Computed values

Formula	Space group	System	Functional	dNN(F–Zr) at q = 0 [angstrom]	Displacement of F from the lattice site in charge state 0 [angstrom]	dNN(F–Zr) at q = -1 [angstrom]	Displacement of F from the lattice site in charge state -1 [angstrom]
HfZrO4	P2_1	F at the O position (F_O), ordered alloy, substitution at a 2a site surrounded by 2 zirconium, 1 hafnium and 1 oxygen atoms, on average 2.21 Å away	r2SCAN	2.20	0.02	2.16	0.55